Within ωB97M-V//ωB97X-D3(BJ), the gas-phase dissociation LaH(iPr)2⁺ → LaH(iPr) + iPr⁺ (remark: not checked against measurements) is found to have a dissociation energy at 0 K of 3.38 eV.

Within binary-encounter-Bethe (BEB) theory on Hartree-Fock orbitals with an ωB97M-V threshold, gaseous W(CO)5(NMe3) (name: pentacarbonyl(trimethylamine)tungsten) (remark: not checked against measurements; its ionization threshold is unsure) is found to have a total electron-impact ionization cross section at 8 eV of 0.357 Å², a total electron-impact ionization cross section at 10 eV of 1.69 Å², a total electron-impact ionization cross section at 12 eV of 2.91 Å², a total electron-impact ionization cross section at 15 eV of 4.55 Å², a total electron-impact ionization cross section at 20 eV of 8.92 Å² and a total electron-impact ionization cross section at 30 eV of 17.7 Å².

Within HSE06, oxygen interstitial close to the amorphous Al2O3/amorphous In3GaZn2O8 interface (7.3 Å into the amorphous In3GaZn2O8 from interface 2, bonded to 1 In + 1 O + 1 Zn at charge +2, bonded to 2 In + 2 Zn at charge -2) (remark: one site in one model; a metastable level; the glass itself may hold the carrier; this method missed its lab check) is found to have a transition level above valence band of amorphous Al2O3 (-1/-2) of 1.89 eV and a transition level below conduction band of amorphous Al2O3 (-1/-2) of 3.55 eV.

Within TASK on r2SCAN geometries, SiGe (F-43m) with 6.25% of the Ge atoms replaced by Be (1.5×10²¹ cm⁻³) (ordered alloy, periodic array of neutral dopants, at the undoped r2SCAN lattice, no spin-orbit coupling) (remark: not checked against measurements) is found to have a Fermi level below the valence band edge (undoped host with as many holes in jellium) of 0.739 eV.

Within G0W0@ωB97X-D3(BJ)//ωB97X-D3(BJ), gaseous AlBr2I (name: dibromoiodoaluminium) (remark: not checked against measurements) is found to have a binding energy of occupied level 8 (counted from the highest, with levels of like energy grouped) of 21.6 eV and a binding energy of occupied level 9 (counted from the highest, with levels of like energy grouped) of 24.4 eV.

the surface reaction BHI2_ads → BHI_ads + I_ads on single-crystal Mo(110) was studied in r2SCAN+rVV10//rev-vdW-DF2 (remark: the same calculation in rev-vdW-DF2 missed its lab check; no saddle, as the path falls straight to the products; further bonds break past the saddle; the top lies below the separated reactants or products), where its energy of the proposed path's top above the adsorbed reactant equals -0.07 eV and its energy of the proposed path's top relative to the gas-phase reactant equals -1.62 eV.

Within HSE06, a Sr_Mo center in 3R-molybdenum disulphide (R3m, no. 160) (remark: a further charge may be stable) is found to have a highest stable charge of 0.00 e.

Within LAK on r2SCAN geometries, a Ga atom (bonded to 4 O; 3.22 Å from the defect) at an O vacancy holding one H (charge +1; as H on metal; the missing O was bonded to 3 Ga; nearest metals Ga at 1.7 Å, Ga at 1.9 Å, Ga at 2.8 Å, Ga at 2.9 Å and Ga at 3.2 Å) in amorphous-phase Ga2O3 (remark: such values missed their lab check; a learned potential made the glass) is found to have a quadrupole coupling C_Q of ⁷¹Ga of 17.5 MHz.

The reaction B-C + CH3OH → B-OCH3 + H-C of one molecule with one B-C bond in amorphous SiBCN network in which 8% of the atoms are hydrogen (simulation cell Si28B24N54C8H10) (mean over 3 typical bonds) was studied in r2SCAN on r2SCAN+rVV10 geometries (remark: barely checked against measurements; the glass is a bond-switching model; this glass's gap and easiest reactions may be those of defects; probably about 0.2 eV too low, to judge by coupled cluster on molecules; many such bonds gave no path), where its transition-state energy (relative to the free gas and the empty glass) equals 2.26 eV.

A Ta_i center in Al1 Ga3 P4 (P-43m, no. 215) (an ordered alloy) was studied in DD-RSH-CAM (remark: a lower state may be missing; spin-orbit coupling matters here, and is left out; less sure for a partly filled d or f shell; a charge may not be stable; this method missed its lab check), where its transition level above valence band (+4/+2) equals 0.01 eV and its transition level below conduction band (+4/+2) equals 2.36 eV.

A Si_i center in cadmium telluride (CdTe) was studied in r2SCAN+rVV10 (remark: the guest may have taken a host atom's site), where its Bader charge of the Si atom (defect charge +4) equals 0.83 e.

Within RPBE + Boltzmann transport, Co1 Ge2 Y1 (Cmcm, no. 63) (remark: the same calculation in r2SCAN missed its lab check) is found to have a phonon-limited resistivity at 373 K (along a) of 27.5 μΩ cm, a phonon-limited resistivity at 373 K (along b) of 90.4 μΩ cm, a phonon-limited resistivity at 373 K (along c) of 21.7 μΩ cm and a phonon-limited resistivity at 373 K (averaged over directions) of 32.1 μΩ cm.

an NbOI2-type monolayer of NbOI2 (at +4% strain along the metal-oxygen chain axis with the other axis held, uniform polarization reversal at fixed lattice, at the transition state) was studied in r2SCAN+rVV10 (remark: not checked against measurements), where its shortest Nb-O distance (Nb with 6 neighbors) equals 1.78 Å, its longest Nb-O distance (Nb with 6 neighbors) equals 2.27 Å, its shortest Nb-I distance (Nb with 6 neighbors) equals 2.78 Å and its longest Nb-I distance (Nb with 6 neighbors) equals 2.89 Å.

Within r2SCAN+rVV10//rev-vdW-DF2, the surface step Al(CH3)3(ads) → Al(CH3)2(ads) + CH3(ads) on Al/Ni-terminated NiAl(110) with a preadsorbed Cp coverage of 3.7 nm⁻² (1.64 nm² cell) (remark: this method puts whole depositions too far uphill; it may split as it lands; an adsorbed state may be short-lived) is found to have a reaction energy (each species adsorbed separately) of 0.35 eV.

Within HSE06 on r2SCAN geometries, an In atom (bonded to 5 O; 3.37 Å from the defect) at interstitial H (charge +1; as a hydroxyl; nearest metals Zn at 2.3 Å, Zn at 2.5 Å, Zn at 2.5 Å, Zn at 2.6 Å and Ga at 2.8 Å) in amorphous indium gallium zinc oxide with an atomic ratio of In:Ga:Zn = 2:1:3 (remark: such values missed their lab check, which had only other elements; a learned potential made the glass) is found to have a quadrupole coupling C_Q of ¹¹⁵In of 244 MHz.

thermal ALD of CuAl2 on Al/Cu-terminated θ-CuAl2(101) from Cu(acac)2, then AlI3, then H2 (doses: 10 Pa for 2 s then 100 Pa for 10 s then 100 Pa for 10 s, with 5 s purges, acac: acetylacetonate) was studied in a mean-field microkinetic model on rev-vdW-DF2 (worse than guessing on published processes) (remark: this model missed its lab check; growth from the precursor alone may be false; the precursor already loosens a ligand as it lands; the model has no sink for the precursor's carbon, so any that stays limits growth; saturation is unsure, as dense layers rebuild the surface; no growth of CuAl2, with solid Al2O3 favoured; that may be false, as this functional puts deposition too far uphill), where its net Al growth per cycle (100 °C) equals -0.0062 atoms/nm² and its net Cu growth per cycle (100 °C) equals 0.00 atoms/nm².

Within ωB97X-D3(BJ), IrCl(CO)2 + HI → IrHClI(CO)2 (gas phase, oxidative addition) is found to have a Hirshfeld charge on the Ir in the product of 0.17 e.

The Sc_Hf–Ta_Hf complex in ferroelectric orthorhombic hafnia (in its lowest form at each charge) was studied in DD-r2SCAN (remark: not checked against measurements), where its relaxation volume (charge +1, Fermi level at the valence band top) equals -2.5 Å³ and its relaxation volume (charge +1, Fermi level at the conduction band bottom) equals -0.7 Å³.

The Ti_Hf–H_i complex in HZO (HfZrO4) (Pc, no. 7) (polar orthorhombic phase, Hf and Zr in alternate (001) planes, charge -2, spin 1/2, about C1 symmetry, nucleus: Zr with 7 O at 2.05 to 2.25 Å, 3.42 Å from the atom with the most spin) was studied in DD-PBE0 on HSE06 geometries (remark: hardly checked against measurements for such a metal; the isotropic part is numerically unsure by about 3 MHz; the isotropic part lacks core polarization), where its isotropic ⁹¹Zr hyperfine coupling a equals -3.88 MHz.

A Ga_B center in boron nitride (BN) (F-43m, no. 216) (neutral) was studied in r2SCAN + T-matrix (remark: not checked against measurements), where its lowest resonant phonon-scattering frequency (sharp or broad, from the scattering phase shifts) equals 7.4 THz.

Within r²SCAN, a Ge_i center in rhodium silicide (RhSi) (Pnma, no. 62) (remark: not checked against measurements; it pushes an atom of Si off its site) is found to have a solution energy (against bulk Ge) of 2.83 eV.

An Ag_i center in α-aluminum oxide (R-3c, no. 167) (net spin 1 μB at charge 0 and 0 μB at charge -1, in a metastable form at charge 0) was studied in DD-r2SCAN (remark: one charge is never the lowest (negative U); such values missed their lab check), where its vertical emission energy if radiative (electron capture at charge 0) equals 0.77 eV, its vertical photoionization energy (electron release from charge -1) equals 4.73 eV, its vertical emission energy if radiative (hole capture at charge -1) equals 5.42 eV and its vertical photoionization energy (hole release from charge 0) equals 9.38 eV.

Within PBE0-D3(BJ)/SMD//B3LYP-D4, Ge–Si bond cleavage in Ge(SiH3)2(OH)-SiH3 (SiGe cluster model) by OH⁻ and N(CH3)4⁺ in aqueous solution (3 further explicit waters, etchant at 1 mol/L, its parts already together, associative path) (remark: this method missed its lab check) is found to have a Gibbs energy of the reactant complex relative to the separated reactants (25 °C) of 1.9 kJ/mol, a Gibbs energy of the first transition state relative to the separated reactants (Ge-O forms and H transfer, 25 °C) of 31.4 kJ/mol, a Gibbs energy of the first intermediate relative to the separated reactants (adduct, 25 °C) of 26.1 kJ/mol, a Gibbs energy of the second intermediate relative to the separated reactants (with the bond broken and a new group on the center, 25 °C) of 73.3 kJ/mol, a Gibbs energy of the third transition state relative to the separated reactants (H transfer, 25 °C) of 82.1 kJ/mol and a Gibbs energy of the product complex relative to the separated reactants (25 °C) of 8.9 kJ/mol.

Within binary-encounter-Bethe (BEB) theory on Hartree-Fock orbitals with an ωB97M-V threshold, gaseous AlMe2(nBu) (name: butyldimethylaluminium) (remark: this method missed its lab check) is found to have a peak total electron-impact ionization cross section of 19.8 Å².

the gas-phase proton-transfer reaction WO2Cl2 + PH3 → WO2(PH2)Cl + HCl was studied in PW6B95-D3(BJ)//ωB97X-D3(BJ) (remark: the same calculation in ωB97M-V missed its lab check on activation energies), where its activation enthalpy at 298 K (from separated reactants, singlet path) equals 114.8 kJ/mol.

Within r²SCAN, an O atom (bonded to 4 Zn; 3.21 Å from the defect) at an O vacancy (charge +2; the missing O was bonded to 1 Ga and 2 Zn; nearest metals Zn at 2.4 Å, Ga at 2.4 Å, Zn at 3.0 Å, Zn at 3.2 Å and Zn at 3.5 Å) in amorphous Ga-Zn oxide (Ga:Zn = 1:2) (remark: not checked against measurements; a learned potential made the glass; without the cell's charged background, about 0.2 eV higher per unit of positive charge; with the core hole its sign may differ) is found to have an initial-state O 1s binding-energy shift (relative to its element's mean in the defect-free film) of 0.59 eV and an initial-state O 1s binding-energy shift (relative to the same atom without the defect) of 0.35 eV.

Within HSE06-D3//r2SCAN+rVV10, PH3 adsorbed on GaN(0001) with 3/4 ML F (three F per four top Ga atoms) (coverage 0.95 per nm², intact) (remark: not checked against measurements; the slab has an unscreened polarization field; a bond of the surface opens) is found to have an adsorption energy (negative if bound) of -2.01 eV.

A Zn atom (bonded to 4 O; 3.43 Å from the defect) at an O vacancy holding one H (charge -1; as H on metal; the missing O was bonded to 2 Ga and 1 Zn; nearest metals Ga at 1.7 Å, Zn at 1.9 Å, Ga at 2.5 Å, Zn at 3.2 Å and Ga at 3.3 Å) in amorphous indium gallium zinc oxide with an atomic ratio of In:Ga:Zn = 1:3:6 was studied in r²SCAN (remark: such values missed their lab check; a learned potential made the glass; it may ionize in a larger cell; metals trap two of the electrons, and in HSE06 such forms are almost never as stable as charge +1; the sign means little, as η is near 1), where its quadrupole coupling C_Q of ⁶⁷Zn equals -34.1 MHz and its field-gradient asymmetry η equals 0.96.

A surface O atom (bonded to H and Zn, and to Hf of the adsorbate; donating an H bond to O; 0.6 Å above the adsorbate-free surface's top heavy atom) beside the adsorbed product of the step O-H* + Hf(NMe2)4 → O-Hf(NMe2)3* + HNMe2 on hydroxylated (0001) slab of wurtzite ZnO (bridging OH: 5.6 nm⁻²) (coverage 0.92 per nm²) was studied in PBEsol ΔSCF on r2SCAN+rVV10 geometries (remark: its lab check passed, but had no case like this; the slab has an unscreened polarization field; the slab's own field lowers the top's lines by roughly 0.2 eV against the substrate's; the product may have lower forms), where its core-level O 1s binding energy (from the vacuum level of the adsorbate-free surface, calibrated to one measured line) equals 534.40 eV and its core-level O 1s binding-energy shift (relative to the substrate's own line) equals 0.88 eV.

An ordered monolayer of the amine C10H6F17N (R-NH2 → RNH2*, R = 1H,1H,2H,2H-perfluorodecyl) on bare rutile GeO2(110) (2.8 molecules per nm², 1 per cell) was studied in rev-vdW-DF2 (remark: not checked against measurements; sensitive to the slab's thickness), where its reaction energy per molecule (from the uncoated surface and the gas, negative if favourable) equals -2.47 eV and its reaction energy per area (from the uncoated surface and the gas, negative if favourable) equals -6.9 eV/nm².

Within r2SCAN+rVV10, the band of the antisymmetric Ge-H stretch of GeH2 bonded to Ge and Si (one mode per cell) at the reacting site after the step Ge2H6(g) → Ge2H5* + H* (at the two atoms of one dimer (bare Si and bare Si)) on otherwise H-covered Si(001)-2×1 (2.4 nm² cell) (remark: the product may have lower forms) is found to have a harmonic wavenumber of 2111 cm-1, an anharmonic wavenumber (Morse estimate) of 2032 cm-1 and a harmonic wavenumber with D in place of H of 1504 cm-1.

A P_Al center in aluminum nitride (AlN) (net spin 0 μB at charge 0 and 1 μB at charge -1) was studied in DD-r2SCAN (remark: one charge is never the lowest (negative U); the carrier changes its orbital on the way; such barriers missed their lab check, and real ones can be far lower), where its Marcus capture barrier (electron capture at charge 0) equals 0.05 eV.